Calculated properties

compound	system	theory	remark	result
amorphous InGaZnO4 with 6.9 OH/nm²	band of the bend of OH bonded to Ga and In (mixed with the W-F stretch of F bonded to W; the 4th highest in wavenumber of 4 such; one mode per cell) at the reacting site after the step O-H* + O-WF5* → (O)2WF4* + HF (earlier: WF6 binds at O-H and loses F as HF), 1.2 nm² cell	GGA-PBEsol	not checked against measurements; one small patch, and a learned potential made the glass; the product may have lower forms; rough, from few k-points	total in-plane IR intensity per cell (both components added) 120 km/mol
β-Si3N4(10-10) functionalized with NH2 at 4.5/nm² and NH at 4.5/nm²	band of the symmetric C-H stretch of CH3 bonded to N (the higher in wavenumber of 2 such; 3 modes per cell) at the reacting site after the step N-H* + Hf(NMe2)4 → N-Hf(NMe2)3* + HNMe2, 1.3 nm² cell	GGA-PBEsol	not checked against measurements; the product may have lower forms; rough, from few k-points	total in-plane IR intensity per cell (both components added) 310 km/mol
pristine Ru(0001)	band of the skeletal bend at CH bonded to two C, Pt and Ru (the lower in wavenumber of 2 such; one mode per cell) at the reacting site after the step Pt(MeCp)Me3 → C9H15Pt* + H* (Pt(MeCp)Me3 dissociates at a C-H bond of the ring's methyl), 1.0 nm² cell	r2SCAN+rVV10	not checked against measurements; the product may have lower forms	IR intensity per cell from the dynamic dipole normal to the surface 0.0 km/mol
hydrogen-terminated silicon (100)-(2×1) with one hydrogen atom at each end of every dimer	band of the rock of CH3 bonded to C (mixed with the symmetric Mo-N stretch of N bonded to C and Mo; the highest in wavenumber of 5 such; one mode per cell) at the reacting site after the step Si-H* + Mo(NtBu)2(NMe2)2 → Si-Mo(NtBu)2(NMe2)* + HNMe2, 1.2 nm² cell	GGA-PBEsol	not checked against measurements; the product may have lower forms; rough, from few k-points	total in-plane IR intensity per cell (both components added) 4.6 km/mol
amorphous SiO2 with 4.1 OH/nm²	band of the O-H stretch of OH bonded to Hf (the higher in wavenumber of 2 such; one mode per cell) at the reacting site before the step O-H* + O-Hf(OH)3* → (O)2Hf(OH)2* + H2O (earlier: HfCl4 binds at O-H and loses Cl as HCl, then H2O replaces the grafted group's Cl with OH, releasing HCl (three times)), 1.5 nm² cell	r2SCAN+rVV10	not checked against measurements; one small patch, and a learned potential made the glass	IR intensity per cell from the dynamic dipole normal to the surface 140 km/mol
bare Mo(110)	band of the in-plane vibration of H bonded to three Mo (the highest in wavenumber of 3 such; one mode per cell) at the reacting site before the step SiH2* → SiH* + H* (earlier: SiH4 dissociates at its bond to H, then the fragment gives H to the face), 1.1 nm² cell	rev-vdW-DF2	not checked against measurements	IR intensity per cell from the dynamic dipole normal to the surface 0.2 km/mol
bare Cu(110)	band of the skeletal bend at N bonded to two C and two Cu (mixed with the symmetric Cu-N stretch of N bonded to two C and two Cu; rock of CH3 bonded to N; one mode per cell) at the reacting site after the step SiMe3(NMe2) → SiMe3* + NMe2*, 1.1 nm² cell	GGA-PBEsol	not checked against measurements; the product may have lower forms	IR intensity per cell from the dynamic dipole normal to the surface 0.4 km/mol
bare α-Al2O3(0001)	band of the Si-O stretch of O bonded to three Al and Si (mixed with the symmetric Al-O stretch of O bonded to three Al and Si; one mode per cell) at the reacting site after the step SiMe3(NMe2) → SiMe3* + NMe2*, 1.4 nm² cell	GGA-PBEsol	not checked against measurements; other bonds also changed, which the equation doesn't show; the product may have lower forms; less sure, as it couples to atoms that were held	IR intensity per cell from the dynamic dipole normal to the surface 130 km/mol
germanium (100)-(2×1) surface with one OH group and one hydrogen atom per dimer and the groups lined up on one side of the row	band of the bend of GeH bonded to three Ge (2 modes per cell) at the reacting site before the step O-H* + Hf(NMe2)4 → O-Hf(NMe2)3* + HNMe2, 1.3 nm² cell	rev-vdW-DF2	not checked against measurements	IR intensity per cell from the dynamic dipole normal to the surface 0.4 km/mol
(110) face of GaAs whose topmost Ga atoms each carry one OH and whose topmost As atoms each carry one H	band of the antisymmetric deformation of CH3 bonded to Si (6 modes per cell) at the reacting site after the step O-H* + SiMe3(NMe2) → O-SiMe3* + HNMe2, 1.4 nm² cell	GGA-PBEsol	not checked against measurements; the product may have lower forms; rough, from few k-points	total in-plane IR intensity per cell (both components added) 13 km/mol
hydroxylated (-111)-oriented monoclinic HfO2 surface with 2.3 × 10¹⁴ terminal and 2.3 × 10¹⁴ bridging OH per cm²	band of the Si-O stretch of O bonded to Hf and Si (one mode per cell) at the reacting site after the step O-H* + SiH3(NSi2H6) → O-SiH3* + disilazane, 1.3 nm² cell	rev-vdW-DF2	not checked against measurements; the product may have lower forms	IR intensity per cell from the dynamic dipole normal to the surface 5.0 km/mol
bare W(110)	band of the C-C stretch of CH bonded to two C and W (the 2nd highest in wavenumber of 3 such; one mode per cell) at the reacting site after the step aniline → NHPh* + H* (aniline dissociates at a bond to H), 1.1 nm² cell	GGA-PBEsol	not checked against measurements; the product may have lower forms	IR intensity per cell from the dynamic dipole normal to the surface 0.0 km/mol
(10-10) face of AlN whose topmost Al atoms each carry one NH2 and whose topmost N atoms each carry one H	band of the Hf-N stretch of N bonded to two C and Hf (mixed with the rock of CH3 bonded to N; 2 modes per cell) at the reacting site after the step N-H* + Hf(NMe2)4 → N-Hf(NMe2)3* + HNMe2, 0.9 nm² cell	r2SCAN+rVV10	not checked against measurements; noisy force constants; the product may have lower forms	IR intensity per cell from the dynamic dipole normal to the surface 7.1 km/mol
Si0.5Ge0.5(100), with OH on each dimer's Si and H on its Ge, on alternate sides of the row	band of the Mo-Cl stretch of Cl bonded to Mo (mixed with the skeletal bend at Mo bonded to Cl and three O; one mode per cell) at the reacting site after the step O-H* + MoO2Cl2 → O-MoO2Cl* + HCl, 1.2 nm² cell	GGA-PBEsol	not checked against measurements; one random arrangement of the alloy; the product may have lower forms; rough, from few k-points	total in-plane IR intensity per cell (both components added) 0.2 km/mol